Calculated properties

r²SCAN+rVV10 + transition-state theory with a kT/h prefactor run on regular aluminum-oxygen bond near the interface of amorphous Al₂O₃ on amorphous SiO₂, 0.1 Å into the amorphous Al2O3 from interface 2, total charge 0, reaction: Al-O + H2 → Al-H + H-O (remark: one path at one site in one model; the bonds that change differ from those named; more than one step, with one saddle converged; not checked against measurements) finished: log10 of the zero-point-corrected forward rate per second (at 125 °C) = -13.3, log10 of the zero-point-corrected forward rate per second (at 400 °C) = -2.3, log10 of the zero-point-corrected reverse rate per second (at 125 °C) = -0.4, log10 of the zero-point-corrected reverse rate per second (at 400 °C) = 5.2
HSE06 on r²SCAN geometries run on amorphous oxide with a metal composition of In:Ga:Zn = 1:2:1, Ga atom (bonded to 4 O; 2.52 Å from the defect) at interstitial H (charge +1; as a hydroxyl; nearest metals Ga at 2.5 Å, Ga at 2.5 Å, Zn at 2.9 Å, In at 3.0 Å and In at 4.0 Å) (remark: such values missed their lab check; a learned potential made the glass; includes a lasting rearrangement of the glass) finished: quadrupole coupling C_Q of ⁷¹Ga = 21.8 MHz
PBEsol on HSE06 geometries run on SiO2 on 4H-SiC(11-20), Si on C's site (charge +1; spin moment 1 μB; 6.9 Å into the 4H-SiC from the interface; nearest its centre are Si at 0.0 Å, Si at 2.2 Å and Si at 2.2 Å) in a stack (remark: atoms' shifts narrowly missed their lab check; one small model of the interface) finished: initial-state C 1s binding-energy shift caused by the defect (one atom 3.1 Å from the defect's centre, the highest in value of 4 sorts there) = 0.66 eV, initial-state Si 2p binding-energy shift caused by the defect (one atom 3.2 Å from the defect's centre) = 0.59 eV, initial-state C 1s binding-energy shift caused by the defect (mean over 2 atoms 3.2 Å from the defect's centre, the 3rd highest in value of 3 sorts there) = 0.35 eV, initial-state C 1s binding-energy shift caused by the defect (mean over 2 atoms 3.2 Å from the defect's centre, the 2nd highest in value of 3 sorts there) = 0.41 eV, initial-state C 1s binding-energy shift caused by the defect (mean over 2 atoms 3.2 Å from the defect's centre, the highest in value of 3 sorts there) = 0.62 eV
transition-state theory with Eckart tunneling on r²SCAN-D4//ωB97X-D3(BJ) run on reaction of TaBr₂I₃ with HI to form TaBrI₄ and HBr in the gas phase (remark: the same calculation in ωB97M-V missed its lab check on rates) finished: log10 of the rate constant in cm³ molecule⁻¹ s⁻¹ (100 °C, high-pressure limit) = -17.0, log10 of the rate constant in cm³ molecule⁻¹ s⁻¹ (200 °C, high-pressure limit) = -16.3, log10 of the rate constant in cm³ molecule⁻¹ s⁻¹ (300 °C, high-pressure limit) = -15.8, log10 of the rate constant in cm³ molecule⁻¹ s⁻¹ (400 °C, high-pressure limit) = -15.4
HSE06 on r²SCAN geometries run on amorphous ternary oxide containing indium and gallium in a mole ratio of 1 to 5, O atom (bonded to 1 In and 2 Ga; 3.88 Å from the defect) at an O vacancy (charge +2; the missing O was bonded to 1 In and 2 Ga; nearest metals Ga at 1.9 Å, In at 2.2 Å, Ga at 2.3 Å, Ga at 3.2 Å and Ga at 3.3 Å) (remark: such values missed their lab check; a learned potential made the glass) finished: quadrupole coupling C_Q of ¹⁷O = 5.57 MHz
r²SCAN run on one oxygen atom introduced into the amorphous Ta₃₆Si₁₄N₅₀ structure, in one cell, at the most stable site, with nearby atoms Si 1.66, Ta 2.09, Ta 2.40 Å away (remark: a most stable site has a host atom moved to another place, and a lower one may have been missed; a learned potential made the glass) finished: vibrational frequency of O in the fixed host (lowest of three modes) = 305 cm⁻¹, vibrational frequency of O in the fixed host (middle of three modes) = 382 cm⁻¹, vibrational frequency of O in the fixed host (highest of three modes) = 695 cm⁻¹
DLPNO-CCSD(T)/CBS//B3LYP-D4 plus ωB97M-V/SMD solvation run on the aqueous cleavage of the Si-N bond of Si(OH)3-NHSiH3 (a cluster model of silicon nitride) by water, 1 further explicit water, in pure water, associative path (remark: this method missed its lab check) finished: Gibbs energy of the reactant complex relative to the separated reactants (25 °C) = 15.2 kJ/mol, Gibbs energy of the first transition state relative to the separated reactants (Si-O forms and 2 H transfers, 25 °C) = 109.0 kJ/mol, Gibbs energy of the intermediate relative to the separated reactants (adduct, 25 °C) = 29.3 kJ/mol, Gibbs energy of the product complex relative to the separated reactants (25 °C) = -12.5 kJ/mol
r²SCAN+rVV10//rev-vdW-DF2 run on loss of one O atom from adsorbed CCHCHC(O)CCHCHC to the Pt(111) surface, leaving CCHCHCCCHCHC* and O* (remark: not checked against measurements) finished: reaction energy (each species adsorbed separately) = 0.36 eV
r²SCAN+rVV10 run on anatase-type TiO₂ doped with 1 Ti-site B and 1 O-site F per 16 formula units, most stable arrangement identified, P1 cell fully relaxed at 0 GPa (remark: not checked against measurements) finished: share of O in the valence band edge = 0.96, share of Ti in the conduction band edge = 0.97
HSE06 run on beta-Ga₂O₃ (No. 12), Li_Ga-Zn_Ga pair, charge 0, spin 1/2, on the Ga site with 4 O at a mean 1.84 Å and the Ga site with 4 O at a mean 1.84 Å, about C1 symmetry, nucleus: Ga with 4 O at 1.83 to 1.86 Å, 3.2 Å from the atom with the most spin (remark: the isotropic part lacks core polarization) finished: isotropic ⁶⁹Ga hyperfine coupling a = -41.1 MHz, axial ⁶⁹Ga hyperfine coupling b (A∥ = a + 2b) = 0.68 MHz
HSE06 run on interstitial H near the interface of SiO2 on relaxed Si0.5Ge0.5(001), 8.6 Å into the Si₀.₅Ge₀.₅ from interface 1, 2 Si neighbours at charge +1, 1 Si at charge -1 (remark: one site in one model) finished: net spin moment (charge state -1) = 0.00 μB, length of the H atom's shortest bond, to Si (charge state -1) = 1.610 Å, intrinsic atomic orbital (IAO) charge of the H atom (charge state -1) = -0.21 e
HSE06 run on an adatom of K on free-standing monolayer 1T-SnSe2 (remark: depends on the cell's size; not checked against measurements) finished: formation energy when neutral (from bcc K) = -1.79 eV
HSE06+rVV10 on r²SCAN+rVV10 geometries run on lone Pt atom on a free-standing 1H-MoS₂ sheet, one layer thick, with Re substituting for one Mo (remark: not checked against measurements; the top is a crossing of two electronic states; a lower state that displaces an atom of the sheet isn't counted) finished: barrier to pass through the sheet from its deepest site = 3.13 eV
rev-vdW-DF2 run on CH₃NC(CH₃)NCH/NiAl(100) (Al-terminated) finished: shortest bond from adsorbate C to surface Al = 2.01 Å, shortest bond from adsorbate N to surface Al = 1.97 Å, longest C-N bond length within the adsorbate = 1.50 Å, C-C bond length within the adsorbate = 1.49 Å
optB88-vdW//rev-vdW-DF2 run on surface step Co(CH₂CHCH₂)(CO)₃(ads) → Co(CO)₃(ads) + CH₂CHCH₂(ads) on Co/Si-terminated CoSi(100) with a preadsorbed I coverage of 5.1 nm⁻², 1.56 nm² surface supercell (remark: the same calculation in rev-vdW-DF2 missed its lab check on clean surfaces' barriers; any barrier to entering the layer is left out) finished: energy of the transition state relative to the gas-phase reactant = 0.20 eV
r²SCAN run on amorphous oxide with a metal composition of In:Ga:Zn = 2:1:3, O atom (bonded to 2 In and 2 Zn at 1.96 to 2.27 Å), melt-quench model no. 5, without defects (remark: such values missed their lab check; a learned potential made the glass) finished: quadrupole coupling C_Q of ¹⁷O = 3.29 MHz, field-gradient asymmetry η = 0.46
r²SCAN run on interstitial Na defect in the near-interface region of model 2 of the SiO₂/Si(001) stack, 0.3 Å into the amorphous SiO2 from interface 1, bonded to 5 O at charge +1 (remark: one site in one model; shallow levels aren't counted) finished: stable charge across the gap of Si = 1 e
HISS run on wurtzite GaN, Ge_Ga-v_N pair, spin magnetic moments of 1 and 0 μB in charge states +1 and 0, respectively (remark: such values missed their lab check) finished: vertical emission energy if radiative (electron capture at charge +1) = 0.45 eV, vertical photoionization energy (electron release from charge 0) = 1.75 eV, vertical emission energy if radiative (hole capture at charge 0) = 2.31 eV, vertical photoionization energy (hole release from charge +1) = 3.61 eV
PBEsol run on single N atom adsorbed on Ir(100) (remark: not checked against measurements) finished: adsorption energy from the free atom (negative if bound) = -5.858 eV
r²SCAN run on ordered Ga₀.₁₂₅Al₀.₈₇₅N (No. 8), Re_Ga defect, ordered alloy finished: Bader charge of the Re atom (defect charge -2) = 0.24 e
HSE06 on r²SCAN geometries run on amorphous InGaZnO₄ with a low mass density of 5.24 g cm⁻³, O atom (bonded to 2 In and 1 Zn; 2.94 Å from the defect) at an O vacancy holding two H (charge 0; as two H on metals; the missing O was bonded to 1 In, 1 Ga and 1 Zn; nearest metals Ga at 1.7 Å, Zn at 2.0 Å, In at 2.6 Å, Zn at 3.0 Å and In at 3.6 Å) (remark: such values missed their lab check; a learned potential made the glass; includes a lasting rearrangement of the glass; the sign means little, as η is near 1) finished: quadrupole coupling C_Q of ¹⁷O = -6.34 MHz
RPBE//r²SCAN+rVV10 run on Br-covered Ti(0001) (0.8 Br atoms per nm² on the terrace), etch step *TiBr + *Br → TiBr2(g) (the Ti is an adatom, and takes Br from the terrace), surface unit cell of 1.19 nm² (remark: not checked against measurements; a higher saddle may lie on the way; a lower path may exist; its electronic state is in doubt; other bonds change too; r2SCAN+rVV10's magnetism here may be an artefact; the open-shell product is less sure) finished: overall barrier (largest rise from any state to a later one, desorption included) = 3.70 eV
PBEsol run on Q³ α-cristobalite SiO₂(101) surface (4.9 SiOH nm⁻²), band of the bend of OH bonded to Sn (the lower in wavenumber of 2 such; 2 modes per cell) at the reacting site before the step Sn-O-H* + HfCl4 → Sn-O-HfCl3* + HCl (earlier: SnCl4 binds at O-H and loses Cl as HCl, then H2O replaces the grafted group's Cl with OH, releasing HCl (three times)), 1.6 nm² supercell (remark: such values missed their lab check in r2SCAN+rVV10) finished: harmonic wavenumber (intensity-weighted mean) = 868 cm-1
RPBE run on Nb at the [1-100](11-22) STGB in hcp Ru (tilt axis [1-100], boundary plane (11-22)), 1 solute atom per 0.95 nm² (remark: the same calculation in r2SCAN missed its lab check) finished: segregation energy from a substitutional site in bulk Ru (negative if bound) (most stable site) = -0.32 eV
r²SCAN+rVV10 on rescaled r²SCAN geometries run on RuO₂ (No. 136), Fᵢ defect, in equilibrium with HF and H₂ at 1 bar each, compound phases excluded (remark: not checked against measurements; run without spin, though r2SCAN would give the crystal moments) finished: log10 of the solubility in F atoms per host atom (100 °C) = -62.7, log10 of the solubility in F atoms per host atom (400 °C) = -36.6, log10 of the solubility in F atoms per host atom (800 °C) = -24.4
TASK on r²SCAN+rVV10 geometries run on shorted metal-ferroelectric-metal structure of Pca2_1 Hf₀.₅Zr₀.₅O₂(001) with Ti-terminated TiC(111) as top and bottom electrodes, thickness: 8 cation planes, alloy: ordered, electrodes: TiC (B1) strained to the film, model: abrupt single-domain, P reference: cubic fluorite (remark: not checked against measurements; the film became distorted at an interface) finished: out-of-plane electric field in the film (negative if it opposes the polarization) = -3.5 MV/cm
HSE06 run on ordered In₀.₂₅Al₀.₇₅P (No. 215), K_In defect, ordered alloy finished: distance from the K atom to its nearest neighbour, P (charge -1) = 2.75 Å, displacement of the K atom from the lattice site (charge -1) = 0.47 Å, distance from the K atom to its nearest neighbour, P (charge -2) = 2.80 Å, displacement of the K atom from the lattice site (charge -2) = 0.07 Å
G0W0@ωB97X-D3(BJ)//ωB97X-D3(BJ) run on gaseous ZrF2(NH2), name: amidodifluorozirconium (remark: not checked against measurements) finished: binding energy of occupied level 7 (counted from the highest, with levels of like energy grouped) = 15.5 eV, binding energy of occupied level 8 (counted from the highest, with levels of like energy grouped) = 16.8 eV, binding energy of occupied level 9 (counted from the highest, with levels of like energy grouped) = 26.3 eV, binding energy of occupied level 10 (counted from the highest, with levels of like energy grouped) = 33.9 eV, binding energy of occupied level 11 (counted from the highest, with levels of like energy grouped) = 35.0 eV, binding energy of occupied level 12 (counted from the highest, with levels of like energy grouped) = 37.0 eV
r²SCAN run on R3m InGaZnO₄ with W substituted for 6.25% of the Ga atoms (7.7×10²⁰ cm⁻³), Ga/Zn layer-ordered crystal, charge-neutral dopants repeated periodically, cell at the pristine-host r2SCAN lattice, dopant site 3m, spin-orbit omitted (remark: not checked against measurements; another form is close in energy, and other methods may prefer it) finished: band velocity relative to the undoped band's (corrected for the array's band folding, at the Fermi surface) = 0.98, spectral weight kept by the unfolded band (at the Fermi surface) = 98 %, share of the band on W (at the Fermi surface) = 1.0 %, share of the band on the replaced atom before doping (at the Fermi surface) = 1.0 %
r²SCAN run on an O vacancy with added 2 H near the interface of Al2O3 on In0.5Ga0.5As(110), 0.3 Å into the amorphous Al2O3 from interface 1, the upper (110) face of In0.5Ga0.5As against Al2O3 (remark: one site in one model; includes a wider rearrangement of the stack; not checked against measurements) finished: passivation reaction energy (negative if exothermic) exchanging atoms with H2 molecules (Fermi level at mid-gap of In0.5Ga0.5As) = 0.22 eV
rev-vdW-DF2//r²SCAN+rVV10 run on β-ZrF₄(100) + 1 ZrF₄ unit, reaction Zr(OH)3* + F* → ZrF(OH)3(g) at the added Zr atom (originally bonded to 6 F), surface unit cell of 1.54 nm² (remark: not checked against measurements) finished: desorption energy of the etch product = 2.16 eV
HSE06 on r²SCAN geometries run on InP (F-43m), O on P's site at the In core of the 30° Shockley partial, Burgers vector 1/6⟨112⟩, line along ⟨110⟩, glide plane (111), core structure: glide set, with its core atoms paired along the line, one defect per 16.7 Å of line (remark: the same calculation in r2SCAN missed its lab check in Si; includes the potential of a charged line, which depends on the cell) finished: binding energy to the dislocation (positive if they attract, Fermi level 0.83 eV above the valence band) = 0.81 eV, binding energy to the dislocation (positive if they attract, Fermi level 1.33 eV above the valence band) = 0.62 eV